Calculated properties

vdW-DF3-opt2 gives NbB3 (space group R-3m) a formation enthalpy of -0.40 eV atom⁻¹.

PBEsol gives TlBa₂SbO₆ (space group I4/m) (remark: doubtful) a mean high-frequency relative permittivity of 6.121 and a static refractive index n(0) averaged over directions of 2.474.

TM predicts that RbInO2 (space group R3m) (remark: doubtful) has a directionally averaged hole effective mass (harmonic mean) of 1.867 mₑ.

PBEsol predicts that PbSnTl₂Br₆ (space group R3) has a directionally averaged hole effective mass (harmonic mean) of 0.312 mₑ, a VRH shear modulus G of 4.26 GPa, a Hill Young's modulus E_H of 11.96 GPa, an elastic stiffness c11 of 28.27 GPa and an elastic stiffness c12 of 20.97 GPa.

MACE-MPA-0 (machine-learned potential) gives ordered Sn₀.₅Si₀.₅O₂ (space group P222₁) (remark: without LO-TO splitting) a highest phonon wavenumber at q = 0 (without LO–TO splitting) of 1001 cm^-1.

r2SCAN+rVV10 predicts that SnHgS₂ (space group P6₃mc) has a density ρ of 6.117 g/cm^3, a mean nearest-neighbour distance of 2.594 Å, a lattice parameter a of 3.988 Å, a unit cell dimension c of 15.11 Å and an average Hg-site bond length (4 nearest neighbors) of 2.555 Å.

r2SCAN predicts that Cu₂OSe (space group Cc) has a formation enthalpy of -0.33 eV atom⁻¹.

sX-LDA predicts that VClBr3 (space group Pmn21) (at 3 GPa) has a calculated bandgap of 1.61 eV.

LDA gives K2SeO4 (space group I4/mmm) (remark: doubtful: the gap is so narrow that the bands may be crossed or inverted) a calculated direct gap E_g,dir of 1.174 eV.

r2SCAN predicts that ZnRhIrTa (space group I-4m2) (+1.5% uniaxial deformation along [001], cell otherwise fixed) has a mean nearest-neighbour distance of 2.709 Å, a shortest center-to-vertex distance in the Rh coordination polyhedron of 2.709 Å and a maximum first-shell bond length around rhodium of 2.901 Å.

PBEsol predicts that CsSbS₂ (space group R-3m) (remark: without LO-TO splitting) has a highest phonon wavenumber at q = 0 (without LO–TO splitting) of 251 cm^-1.

r2SCAN predicts that NiLaMgSi₂ (space group I-4m2) has an intrinsic resistivity at 300 K of 18.7 μΩ cm.

PBEsol gives NiPdCaP₂ (space group I-4m2) a V/N of 15.1 Å³/atom.

mBJ gives Ga₂AgCuS₂Se₂ (space group P1) an electron band mass of 0.20 mₑ.

r2SCAN+D3(BJ)+SOC gives Al₃GaN₂P₂ (space group Cmm2) a mean density of states in a window of roughly ±0.2 eV centred on E_F of 0.075 states/eV per atom.

PET-OMAD-S (machine-learned potential) gives Mo₂ZrTaP₄ (space group Pmm2) a V/N of 15.4 Å³/atom.

N12 gives Ga₅InAs₃Sb₃ (space group P3m1) a VRH shear modulus G of 32.85 GPa, a Hill Young's modulus E_H of 82.15 GPa, an elastic stiffness c11 of 102.7 GPa, an elastic stiffness c12 of 34.29 GPa, an elastic stiffness c13 of 26.88 GPa and an elastic stiffness c33 of 112.2 GPa.

r2SCAN predicts that BaMgAgBi (space group F-43m) has a density ρ of 6.648 g/cm^3, a mean nearest-neighbour distance of 3.386 Å, a lattice parameter a of 7.819 Å and an average Mg-site bond length (8 nearest neighbors) of 3.386 Å.

r2SCAN predicts that TaBi₂NaO₆ (space group R3) (ε_biax = -3% in the (10-10) plane) has a V/N of 13.9 Å³/atom.

r2SCAN predicts that Ga₂Hg₂S₃Se (space group Cm) (lattice parameters set to In₂Ga₂S₃Se values) has a mean density of states in a window of roughly ±0.2 eV centred on E_F of 0.414 states/eV per atom.

PBEsol gives ordered Cd₀.₅Zn₀.₅Te (space group Pmm2) (ε_biax = +1% in the (001) plane) a V/N of 31.2 Å³/atom.

r2SCAN predicts that NiIr₂La₂ (space group Immm) (ε_biax = +4.5% in the (001) plane) has a V/N of 22.1 Å³/atom.

PET-MAD-S 1.6+D3(BJ) (machine-learned potential) gives PoTe₃Se₈ (space group P2/m) a formation enthalpy of -0.08 eV atom⁻¹.

r2SCAN+D3(BJ)-ATM+SOC predicts that RaAl2Br6 (space group R3) has a calculated bandgap of 3.80 eV.

PBEsol gives Ag₂AuPt (space group R3m) a V/N of 16.2 Å³/atom.

LDA gives Sc3NbO (space group Pm-3m) a ν (Hill average) of 0.285, a polycrystalline longitudinal sound velocity of 6.423 km/s, a speed of sound (shear waves, polycrystal) of 3.520 km/s and a Debye temperature Θ_D from the average sound velocity of 461.5 K.

PBEsol predicts that SnHfO3 (space group Pm-3m) (remark: doubtful: two programs disagree under PBEsol) has a total energy with respect to the R3m structure of 130.3 meV per atom.

r2SCAN predicts that Ni₂PtPd (space group P4/mmm) has a formation enthalpy of -0.05 eV atom⁻¹.

HSE06 predicts that Cu₃MoTi₄ (space group P4mm) has a mean density of states in a window of roughly ±0.2 eV centred on E_F of 0.608 states/eV per atom, a VRH shear modulus G of 51.85 GPa, a Hill Young's modulus E_H of 138.9 GPa, an elastic stiffness c11 of 225.8 GPa, an elastic stiffness c12 of 90.63 GPa and an elastic stiffness c13 of 117.9 GPa.

LDA+U gives IrAuO₂ (space group P6₃/mmc) a Debye temperature Θ_D from the average sound velocity of 265.7 K.

r2SCAN+rVV10 gives CuNiSr₂Sb₂ (space group P-6m2) (+2.4% equibiaxial strain in (0001), other strain components zero) a mean density of states in a window of roughly ±0.2 eV centred on E_F of 0.650 states/eV per atom, an E_strained − E_unstrained of 15.65 meV per atom and an average in-plane stress (σ_xx + σ_yy)/2 (tensile > 0) of 3.807 GPa.

PBEsol gives Ag₂SrBaP₂ (space group P-3m1) an elastic stiffness c44 of 34.81 GPa, a ν (Hill average) of 0.244, a polycrystalline longitudinal sound velocity of 4.383 km/s, a speed of sound (shear waves, polycrystal) of 2.550 km/s and a Debye temperature Θ_D from the average sound velocity of 292.5 K.